1. Ti2CN (space group No. 166), pressure: 7.5 GPa: PBEsol volume 9 Å³ per atom
2. PdNiGe2 (space group No. 31), biaxially strained by -3.6% in the (001) plane, cell otherwise fixed: PBEsol mean distance to the nearest neighbour 2.360 Å, shortest distance from Ge to its first shell of neighbours 2.351 Å, longest distance from Ge to its first shell of neighbours 2.746 Å
3. RbAsF6 (space group No. 148): PBEsol (remark: doubtful) hole mass (harmonic mean over directions) 8.793 m_e
4. MoReS4, two-dimensional crystal, +3% in-plane biaxial strain: MACE-MPA-0 (machine-learned potential) energy relative to the unstrained cell 32.37 meV/atom, mean in-plane stress, positive in tension 5.354 N/m
5. SnCd3Se2Te2 (space group No. 12), biaxially strained by +2% in the (001) plane, cell otherwise fixed: PBEsol (remark: doubtful) energy relative to the unstrained cell 7.296 meV/atom
6. Cd2SSe (space group P4/mmm): revPBE volume 23 Å³ per atom
7. CGe4Si7 (space group No. 8): r2SCAN formation energy 0.2 eV per atom
8. RbGaH4 (space group No. 119), +3% [001]/[110] shear strain: PBEsol mean distance to the nearest neighbour 1.830 Å, shortest distance from H to its first shell of neighbours 1.628 Å, longest distance from H to its first shell of neighbours 1.629 Å
9. SnSSe, two-dimensional crystal: PBEsol (remark: doubtful) electron affinity 5.1 eV
10. ordered Sc0.5In0.5N (space group No. 12): PBEsol electron effective mass 0.44 electron masses
11. CdInAlO4 (space group No. 160), pressure: 6 GPa: PBE lattice constant a 3.311 Å, lattice constant c 27.06 Å, density 6.168 g/cm³, mean distance to the nearest neighbour 1.994 Å, shortest distance from O to its first shell of neighbours 1.839 Å, longest distance from O to its first shell of neighbours 2.211 Å
12. Tl6NbAsSe8 (space group P-43m), -2% biaxial strain in the (001) plane: HSE06@PBE calculated band gap 1.3 eV
13. zinc blende Si0.5Ge0.5, +0.75% biaxial strain parallel to (001): GFN1-xTB (tight binding) energy relative to the unstrained cell 0.933 meV/atom, mean in-plane stress, positive in tension 0.842 GPa
14. Fe3Cu5 (space group No. 25): EAM (force field) lowest optical phonon at the zone centre (negative if imaginary) 90.32 cm⁻¹
15. ScIn2GaO6 (space group No. 146): HSE06 calculated smallest direct gap 4.231 eV
16. ZrO2 (space group No. 225), constrained to the CeO2 lattice: SevenNet-0 (machine-learned potential) (remark: without LO-TO splitting) highest zone-center phonon 435 cm⁻¹; vs measured: unstrained ZrO2 (monoclinic, P21/c): highest zone-centre phonon = 757 cm⁻¹ (highest Raman-active mode, Raman spectroscopy)